{"formula": "H overlayer of adatoms on Si-terminated Mo3Si(110)", "case": "1.35 nm² cell", "xc": "rev-vdW-DF2", "remark": "lies above a mixture of thinner and denser layers in rev-vdW-DF2", "work function at a coverage of 3.0 per nm² [eV]": 4.78, "Δq_Bader per adsorbate (mean, negative for electron gain) at 3.0 nm⁻² [e]": -0.53, "work function at a coverage of 5.9 per nm² [eV]": 4.95, "Δq_Bader per adsorbate (mean, negative for electron gain) at 5.9 nm⁻² [e]": -0.50, "work function at a coverage of 8.9 per nm² [eV]": 4.96, "Δq_Bader per adsorbate (mean, negative for electron gain) at 8.9 nm⁻² [e]": -0.41}
{"formula": "pseudomorphic Nb film on Ag(100)", "case": "3 monolayers", "xc": "r2SCAN+rVV10", "work function, φ [eV]": 4.66, "shortest adlayer–Ag(substrate) interatomic distance, first adlayer [Å]": 2.97, "first-layer Bader charge per atom [e]": 0.30, "unsigned Hirshfeld spin moment per atom in the outermost layer [μ_B]": 0.00, "top-layer εd relative to EF [eV]": 0.86}
{"formula": "an adlayer of NH on Sc/Si-terminated ScSi(010) (axes c < a < b)", "case": "1.16 nm² cell", "xc": "rev-vdW-DF2", "remark": "the surface itself rearranges", "work function at a coverage of 8.6 per nm² [eV]": 2.76, "Δq_Bader per adsorbate (mean, negative for electron gain) at 8.6 nm⁻² [e]": -1.35, "work function at a coverage of 10.3 per nm² [eV]": 2.85, "Δq_Bader per adsorbate (mean, negative for electron gain) at 10.3 nm⁻² [e]": -1.34}
{"formula": "single Pd atom on freestanding 1T-TiS2 monolayer with two S vacancies at nearest sites on opposite faces", "case": "where it lands, in a periodic sheet of 46 atoms", "xc": "r2SCAN+rVV10", "work function of the atom-bearing side [eV]": 5.54}
{"formula": "an adlayer of atomic Si on Si-terminated NbSi2(10-12)", "case": "1.53 nm² cell", "xc": "rev-vdW-DF2", "remark": "the surface itself rearranges", "work function at a coverage of 2.0 per nm² [eV]": 4.86, "Δq_Bader per adsorbate (mean, negative for electron gain) at 2.0 nm⁻² [e]": -0.12, "work function at a coverage of 3.9 per nm² [eV]": 4.78, "Δq_Bader per adsorbate (mean, negative for electron gain) at 3.9 nm⁻² [e]": -0.21, "work function at a coverage of 5.9 per nm² [eV]": 4.74, "Δq_Bader per adsorbate (mean, negative for electron gain) at 5.9 nm⁻² [e]": -0.08}
{"formula": "an adlayer of NO on Si-terminated C49-TiSi2(021) (axes a < c < b)", "case": "1.36 nm² cell", "xc": "rev-vdW-DF2", "remark": "the surface itself rearranges; at best metastable in rev-vdW-DF2", "work function at a coverage of 0.7 per nm² [eV]": 4.86, "Δq_Bader per adsorbate (mean, negative for electron gain) at 0.7 nm⁻² [e]": -2.10, "work function at a coverage of 7.4 per nm² [eV]": 5.84, "Δq_Bader per adsorbate (mean, negative for electron gain) at 7.4 nm⁻² [e]": -1.68, "work function at a coverage of 8.8 per nm² [eV]": 6.07, "Δq_Bader per adsorbate (mean, negative for electron gain) at 8.8 nm⁻² [e]": -1.73}
{"formula": "CH3COCHCOCH3 adsorbate layer on the ruthenium (0001) surface", "case": "1.59 nm² cell, acac: acetylacetonate", "xc": "rev-vdW-DF2", "work function at a coverage of 2.5 per nm² [eV]": 3.63, "Δq_Bader per adsorbate (mean, negative for electron gain) at 2.5 nm⁻² [e]": -0.83, "work function at a coverage of 3.1 per nm² [eV]": 3.23, "Δq_Bader per adsorbate (mean, negative for electron gain) at 3.1 nm⁻² [e]": -0.82, "work function at a coverage of 3.8 per nm² [eV]": 2.99, "Δq_Bader per adsorbate (mean, negative for electron gain) at 3.8 nm⁻² [e]": -0.75}
{"formula": "CH3C/Mo(321)", "case": "1.11 nm² cell", "xc": "rev-vdW-DF2", "remark": "a forced packing, past saturation", "work function at a coverage of 13.5 per nm² [eV]": 2.92, "Δq_Bader per adsorbate (mean, negative for electron gain) at 13.5 nm⁻² [e]": -0.74}
{"formula": "adlayer of dmap on Al-terminated θ-CuAl2(001)", "case": "1.83 nm² cell, dmap: 1-dimethylamino-2-propoxide", "xc": "rev-vdW-DF2", "remark": "lies above a mixture of thinner and denser layers in rev-vdW-DF2", "work function at a coverage of 3.3 per nm² [eV]": 2.36, "Δq_Bader per adsorbate (mean, negative for electron gain) at 3.3 nm⁻² [e]": -0.98}
{"formula": "pseudomorphic Fe film on Cu(100)", "case": "2 monolayers", "xc": "r2SCAN+rVV10", "work function, φ [eV]": 4.90, "shortest adlayer–Cu(substrate) interatomic distance, first adlayer [Å]": 2.59, "first-layer Bader charge per atom [e]": 0.15, "unsigned Hirshfeld spin moment per atom in the outermost layer [μ_B]": 2.97, "top-layer εd relative to EF [eV]": -1.18}
{"formula": "(112) facet of tetragonal MoSi2, Si-terminated, with adsorbed N(CH3)2", "case": "1.24 nm² cell", "xc": "rev-vdW-DF2", "work function at a coverage of 0.8 per nm² [eV]": 4.23, "Δq_Bader per adsorbate (mean, negative for electron gain) at 0.8 nm⁻² [e]": -0.73, "work function at a coverage of 1.6 per nm² [eV]": 4.01, "Δq_Bader per adsorbate (mean, negative for electron gain) at 1.6 nm⁻² [e]": -0.74, "work function at a coverage of 2.4 per nm² [eV]": 3.90, "Δq_Bader per adsorbate (mean, negative for electron gain) at 2.4 nm⁻² [e]": -0.74}
{"formula": "CH3O adlayer on the Mo/N-terminated β-Mo2N(001) surface", "case": "1.08 nm² cell", "xc": "rev-vdW-DF2", "remark": "the surface itself rearranges; a forced packing, past saturation", "work function at a coverage of 12.0 per nm² [eV]": 3.21, "Δq_Bader per adsorbate (mean, negative for electron gain) at 12.0 nm⁻² [e]": -0.54, "work function at a coverage of 13.0 per nm² [eV]": 3.14, "Δq_Bader per adsorbate (mean, negative for electron gain) at 13.0 nm⁻² [e]": -0.56}